## the gas-phase oxidative addition Pt(CH3)2(CO) + H2O → PtH(CH3)2(OH)(CO)
ωB97X-D3(BJ) results
Hirshfeld partial charge on the Pt atom of the first reactant: 0.26 e
r(O-H) for the reacting bond of reactant 2: 0.96 angstrom
O–H Mayer bond order in the second reactant (reacting bond): 1.00
Hirshfeld (stockholder) charge of oxygen in the second reactant: -0.33 e

## gas-phase oxidative addition of CH3CH2I to Pt(CH2CHCH2)2 to form Pt(CH2CHCH2)2(C2H5)I
ωB97X-D3(BJ) results
Hirshfeld partial charge on the Pt atom of the first reactant: 0.27 e
r(C-I) for the reacting bond of reactant 2: 2.13 angstrom
C–I Mayer bond order in the second reactant (reacting bond): 1.03
Hirshfeld stockholder charge on the C atom where the second reactant reacts: -0.08 e